Simulation summary

Crystal & Space group & Theory & Volume [Å³/atom] \\
\hline
CdZn4S4Se & I-4m2 & DFT (LDA) & 20.4 \\